DFT results

According to r²SCAN, Co6Mn5Ge [Immm] has a mean atomic volume of 11.5 A^3/atom.